First-principles data

| crystal | symmetry | functional | result |
|---|---|---|---|
| MgZnTe2 | Pmc21 | r2SCAN+rVV10 | mean Bader basin volume (Mg) 7.5 Å³; mean Bader basin volume (Zn) 17.0 Å³; mean Bader basin volume (Te) 49.2 Å³ |
| C16H14N8S2 | #14 | r2SCAN+rVV10 | mean Bader basin volume (C) 10.1 Å³; mean Bader basin volume (H) 6.5 Å³; mean Bader basin volume (N) 13.0 Å³; mean Bader basin volume (S) 25.1 Å³ |
| C6H16N6NiS2 | #2 | r2SCAN+rVV10 | mean Bader basin volume (Ni) 15.0 Å³; mean Bader basin volume (C) 7.9 Å³; mean Bader basin volume (N) 12.8 Å³; mean Bader basin volume (H) 5.5 Å³; mean Bader basin volume (S) 27.4 Å³ |
| RuPd8 | #139 | r2SCAN meta-GGA | mean Bader basin volume (Ru) 14.4 Å³; mean Bader basin volume (Pd) 15.0 Å³ |
| ZrRuGe | #46 | r2SCAN meta-GGA | mean Bader basin volume (Zr) 13.4 Å³; mean Bader basin volume (Ru) 18.7 Å³; mean Bader basin volume (Ge) 17.3 Å³ |
| LaRu2Sn2 | I4/mmm | r2SCAN meta-GGA | mean Bader basin volume (La) 23.2 Å³; mean Bader basin volume (Ru) 21.8 Å³; mean Bader basin volume (Sn) 22.4 Å³ |
| Sr(ClO4)2·4H2O | #2 | r2SCAN+rVV10 | mean Bader basin volume (Sr) 16.4 Å³; mean Bader basin volume (H) 2.0 Å³; mean Bader basin volume (Cl) 5.4 Å³; mean Bader basin volume (O) 16.3 Å³ |
| fcc caesium | - | r2SCAN meta-GGA | mean Bader basin volume (Cs) 122.9 Å³ |
| Hf2MoFe5B2 | P4/mbm | r2SCAN meta-GGA | mean Bader basin volume (Hf) 12.0 Å³; mean Bader basin volume (Mo) 14.8 Å³; mean Bader basin volume (Fe) 11.9 Å³; mean Bader basin volume (B) 8.8 Å³ |
| Nb2Co2Ga | #71 | r2SCAN meta-GGA | mean Bader basin volume (Nb) 14.6 Å³; mean Bader basin volume (Co) 13.9 Å³; mean Bader basin volume (Ga) 13.9 Å³ |
| CrW2O6 | #143 | r2SCAN+U | mean Bader basin volume (Cr) 7.6 Å³; mean Bader basin volume (W) 10.4 Å³; mean Bader basin volume (O) 11.6 Å³ |
| Zr2TiNi2Pd2As4 | #6 | r2SCAN meta-GGA | mean Bader basin volume (Zr) 13.8 Å³; mean Bader basin volume (Ti) 10.7 Å³; mean Bader basin volume (Ni) 12.9 Å³; mean Bader basin volume (Pd) 17.8 Å³; mean Bader basin volume (As) 20.8 Å³ |
| LaScCu3 | #63 | r2SCAN meta-GGA | mean Bader basin volume (La) 21.9 Å³; mean Bader basin volume (Sc) 13.0 Å³; mean Bader basin volume (Cu) 20.7 Å³ |
| HfTi3P | #62 | r2SCAN meta-GGA | mean Bader basin volume (Hf) 20.2 Å³; mean Bader basin volume (Ti) 14.6 Å³; mean Bader basin volume (P) 21.1 Å³ |
| C14H13Ag2NO5P2 | #2 | r2SCAN+rVV10 | mean Bader basin volume (Ag) 19.0 Å³; mean Bader basin volume (C) 11.7 Å³; mean Bader basin volume (P) 3.5 Å³; mean Bader basin volume (O) 15.7 Å³; mean Bader basin volume (N) 19.5 Å³; mean Bader basin volume (H) 6.2 Å³ |
| MoNi4Rh | #216 | r2SCAN meta-GGA | mean Bader basin volume (Mo) 13.5 Å³; mean Bader basin volume (Ni) 10.3 Å³; mean Bader basin volume (Rh) 15.3 Å³ |